Ba3Sb2O8 (R-3m) | r²SCAN | avg. Bader vol. (Ba): 23.8 Å3 | avg. Bader vol. (Sb): 12.5 Å3 | avg. Bader vol. (O): 16.5 Å3
La2Pd3PtGa2 (P3m1) | r²SCAN | unscreened free-carrier plasma energy ħω_p: 4.62 eV | lowest bare plasma energy over all polarisations: 3.24 eV | lowest-energy plasmon: 12.19 eV | −ε′/ε″ (633 nm): 0.31 | solar absorptance of an opaque sample: 40 % | VLT (10 nm film): 44 %
Cu2F2SSr2Te (P4mm, no. 99) | r²SCAN | V_zz(Cu): 1.21 ×10²¹ V/m² | copper electric field gradient (EFG) asymmetry parameter: 0.96 | Cu quadrupolar coupling magnitude: 6.43 MHz | position of the highest-frequency peak in the copper NQR spectrum: 3.67 MHz | V_zz(Te): 12.8 ×10²¹ V/m² | tellurium electric field gradient (EFG) asymmetry parameter: 0.00
C7H4O2SZn (C2/c) | r2SCAN+rVV10 | energy above the hull (EAH): 228 meV/atom | E_coh: 5.25 eV per atom | ρ: 2.07 g/cm³
HLuS (P-6m2, no. 187) | r2SCAN shifted to the HSE06 gap | calculated E_onset − E_g: 0.68 eV | photon energy at which the direct absorption coefficient reaches 10 μm⁻¹: 4.01 eV | direct absorption coefficient at 589 nm: 0.00 per μm | η_max of an ideal 0.5 μm thick solar cell (direct transitions only): 3.4 %
Br6In2PbTl2 (C2/m, no. 12) | r2SCAN+rVV10 | electron density-of-states effective mass: 0.38 mₑ | effective density of states in the conduction band at 300 K: 5.8e+18 per cm³ | energy separation between the two lowest conduction bands: 0.53 eV | hole effective mass m_p*: 0.62 mₑ | hole DOS mass m_dh: 1.0 mₑ | valence-band effective DOS at 300 K: 2.5e+19 per cm³
C8H20AlN3 (P-1) | HSE | calculated bandgap: 5.51 eV
CeH4La (P4/mmm, no. 123) | r²SCAN | mean net atomic charge of La from Bader analysis: 1.57 e | mean net atomic charge of Ce from Bader analysis: 1.56 e | mean net atomic charge of H from Bader analysis: -0.78 e